Simulation summary

| Crystal | Symmetry | Case | Method | Remark | Result |
|---|---|---|---|---|---|
| the aqueous cleavage of the Si-O bond of Si(OH)F2-OSiH3 (a cluster model of SiO2) by acid hydrolysis with H3O⁺ | - | 3 further explicit waters, etchant at 1 mol/L, associative path | LC-ωPBE-D3(BJ)/SMD//B3LYP-D4 | this method missed its lab check; probably too high, as the hydronium must stay beside the bond | free energy of the fourth transition state (Si–O bond breaking with hydrogen transfer) with respect to the isolated reactants at 25 °C 73.9 kJ mol⁻¹; Gibbs energy ΔG of the post-reactive complex relative to the reactants at infinite separation (25 °C) 55.0 kJ mol⁻¹ |
| bare (110) face of RuAl | - | surface Ru atom (bonded to 6 Al and 4 Ru, and to B and Cl of the adsorbate; 0.1 Å above the adsorbate-free surface's top heavy atom; one of 2 alike) beside reacted BCl3 (split into BCl2 (on Ru) and Cl (on Al and Ru)), adsorbate coverage of 1.00 per nm² | PBEsol ΔSCF on r2SCAN+rVV10 geometries | its lab check passed, but had no case like this; its calibration, in a metal, may not carry over; other products may be lower | Ru 3d5/2 core-level binding energy relative to EF (calibrated against one experimental peak) 278.93 eV |
| Ge–Ge bond scission by HF₂⁻ in water for the germanium model cluster Ge(GeH₃)₂(OH)–GeH₃ | - | 3 additional explicit water molecules, 1 M etchant, direct pathway without adduct formation | ωB97M-V/SMD//B3LYP-D4 | this method missed its lab check; ωB97M-V's barriers for Ge and SiGe are far above those from measured etch rates | ΔG‡ component at 25 °C from the electronic energy in vacuum 18.8 kJ mol⁻¹; solvation part of ΔG_act (continuum model, T = 25 °C) 72.3 kJ mol⁻¹; ZPE correction to the activation free energy at 25 °C -9.4 kJ mol⁻¹; thermal enthalpy term ΔH‡_therm of the Gibbs energy of activation at 25 °C 0.7 kJ mol⁻¹; activation entropy term −TΔS‡ at 25 °C 53.0 kJ mol⁻¹ |
| ruthenium | P6₃/mmc, No. 194 | Ru-site Ar at an ⟨a⟩ edge dislocation of the prismatic slip system, Burgers vector b = 1/3⟨11-20⟩, dislocation line ∥ [0001], glide plane (11̄00), defect spacing along the line 8.5 Å | r2SCAN on PBEsol geometries | this method missed its lab check in other metals | binding energy to the dislocation (positive = attractive) 3.77 eV |
| monoclinic HfO₂(010) slab contacted on both sides by TiN(001), with a surplus of 7.5 O atoms nm⁻² | - | O atom (bonded to 3 Hf at 1.99 to 2.23 Å; 2.2 Å from the defect's centre; 3.8 Å into the monoclinic HfO2(010) from the electrode's outer plane) at an O vacancy (1.6 Å into the monoclinic HfO2(010) from the electrode's outer plane) in a stack | PBEsol ΔSCF on r2SCAN geometries | atoms' shifts narrowly missed their lab check; one small model of the interface; a lower structure may be missing | XPS binding-energy shift of O 1s from the same atom's defect-free value 0.43 eV; contribution of initial-state effects to the oxygen 1s XPS shift compared with the same atom without the defect 0.49 eV; O 1s ΔBE, final-state part (with defect minus without, same atom) -0.06 eV |
| 2H-molybdenum disulphide | P6₃/mmc, No. 194 | Ge dopant on a S site | r2SCAN+rVV10 | - | shortest Ge–Mo bond length, q = 0 2.57 Å; off-centre displacement of the Ge atom at charge 0 0.35 Å; shortest Ge–Mo bond length, q = -1 2.54 Å; off-centre displacement of the Ge atom at charge -1 0.22 Å |
| second intermediate in the aqueous oxidation of the Si-Si bond of Si(SiH3)3-SiH3 (a cluster model of silicon) by HO2⁻ | - | 3 further explicit waters, etchant at 1 mol/L, multistep oxidation; at this point: with the bond broken and nothing in its place | B3LYP-D4/C-PCM | - | Si–Si(leaving group) distance 4.184 Å |
| a-HfO₂ with a surface OH coverage of 6.7 per nm² | - | reaction O-[C4H12NSi]* + HfCp2Cl2 → O-Hf(C5H5)2Cl* + [C4H12NSi]Cl (HfCp2Cl2 = dichlorobis(cyclopentadienyl)hafnium) at a full inhibitor layer of bis(dimethylamino)dimethylsilane (bound by SiMe2(NMe2)2 + H* → SiC4H12N* + C2H7N; 1.7 per nm²), slab cell with a surface area of 1.19 nm² | HSE06-D3(BJ)//r2SCAN+rVV10 | not checked against measurements; from a constrained structure, not a true saddle; one patch of a glass that a learned potential made | apparent activation energy relative to the separated reactants 3.12 eV; activation energy Ea referenced to the adsorbed state 3.96 eV |
| palladium | Fm3̄m, No. 225 | glide on (111) with slip vector 1/6[112̄], 3% tensile strain normal to the plane, including the work done against the constant normal stress | DFT (r2SCAN) | not checked against measurements | unstable stacking energy, atoms relaxed only perpendicular to the fault plane 168 mJ/m²; fraction of the full slip at which the generalized stacking fault energy peaks, relaxed only along the normal 0.6; theoretical shear strength from the maximum slope of the γ-surface slip path, with relaxation only perpendicular to the slip plane 2.71 GPa; generalised stacking fault energy at complete slip, with relaxation restricted to the normal direction 124 mJ/m² |
| IGZO | P2/m, No. 10 | W dopant on an In site, ordered cation arrangement, most stable geometry at each charge q | hybrid DFT (HSE06) | a doubtful state; not checked against measurements | minimum eigenvalue of the elastic dipole tensor P(q = +3), electron chemical potential at the VBM (positive for a defect that expands the host) -5.3 eV; second-largest principal value of the elastic dipole tensor Pij at q = +3 with the Fermi level at the valence band edge (positive sign for expansion) 6.7 eV; P_max(q = +3, EF = E_VBM), largest eigenvalue of the elastic dipole tensor (positive = expansion) 21.5 eV |
| bare Co(0001) | - | C atom (in C6H5S; bonded to H and 2 C, and to Co of the surface; C-C 1.43 to 1.44 Å, C-surface Co 2.04 Å; one of 2 alike) of reacted PhSH (split into C6H5S (on Co) and H (on Co)), coverage 1.19 per nm² | PBEsol ΔSCF on r2SCAN+rVV10 geometries | not checked against measurements; other products may be lower | core-level C 1s binding-energy shift (relative to C bonded to H and 2 C in gaseous PhSH, 1.39 and 1.39 Å from its heavy neighbours, after adding the adsorbate-free surface's work function) -0.94 eV |
| gallium(III) oxide | C2/m, No. 12 | β-Ga2O3 structure, b < c < a, β = 104°, (100)[011] shear, other stress components relaxed | DFT (r2SCAN) | - | energy increase ΔE relative to the unsheared crystal at 21% shear strain 126.9 meV per atom; energy increase ΔE relative to the unsheared crystal at 21.9% shear strain 137.6 meV per atom; energy increase ΔE relative to the unsheared crystal at 22.3% shear strain 142.9 meV per atom |